Computed values

1. amorphous carbon-doped silicon oxide (SiCOH) with a methyl/Si molar ratio of unity (represented by Si₂₂C₂₂O₃₃H₆₆), reaction Si-CH3 + HBr → Si-Br + CH4 of one molecule with one Si-CH3 bond, in the product state for a single 1.85 Å bond selected for its low transition-state energy, attacked Si coordinated by 2 O and 2 C, leaving C by 3 H and 1 Si at 111°, 111° and 113° to that bond: r2SCAN+rVV10 (remark: the glass is a bond-switching model) distance from the attacked Si to the molecule's Br 2.22 Å